First-principles data

According to DFT-PBEsol, 4H-BaRhO<sub>3</sub> (P6<sub>3</sub>/mmc) has a theoretical density of 7.13 g/cm3, an energy relative to competing phases of 37 meV/atom and a DOS at E<sub>F</sub> of 0.77 per eV per atom.
According to r2SCAN+rVV10, BiCu(CO<sub>3</sub>)<sub>2</sub> (Pna2<sub>1</sub>) has a magnetic moment per atom of 0.00 Bohr magnetons per atom.
According to DFT-HSE06, Rb<sub>5</sub>K<sub>4</sub>Pt<sub>2</sub>C<sub>4</sub>I<sub>5</sub> (C2/m) has a calculated band gap of 1.82 eV.
According to DFT-r2SCAN, the (110) surface of MnCoGa2 (P4/mmm) has an E<sub>surf</sub> of 1.41 J/m².